Simulation summary

Task: estimate the DFT-r2SCAN result for the (10-11) surface plane of trigonal ordered CuIn0.5Ga0.5O2 (P-3m1) (top layer half a plane of In, then O).
Answer: work function 4.94 eV

Q: What does DFT-r2SCAN give for the (0001) surface of Nb2Mn3Ni (P63/mmc) (ending in Nb over 3 Mn)?
A: The work function is 3.32 eV.